Task: estimate the EV93 result for the KCs₂I₃ (112̄0) surface in P3̄m1, trigonal (7.9 Å thin film).
Answer: electron affinity (EA) 1.7 eV

Task: estimate the HSE12 result for the In₂ZnIr (112̄0) surface in P6₃/mmc, hexagonal (11.1 Å thin film).
Answer: calculated band gap 0.0 eV

Task: estimate the r²SCAN result for a magnesium-for-cobalt substitution (MgCo) in olivine cobalt(III) phosphate (1 out of 8) (remark: not the ground state).
Answer: a 9.619 Å, unit-cell edge length b 5.838 Å, c-axis lattice parameter 4.820 Å, mean distance between the dopant and its 6 nearest neighbours 2.085 Å and change in cell volume per atom 0.339 %

Task: estimate the WC result for a selenium-for-arsenic substitution (SeAs) in AlB₃P₃As in Pm, monoclinic (1 out of 8) (remark: doubtful: it includes the strain energy of another functional's geometry).
Answer: substitutional energy 0.9 eV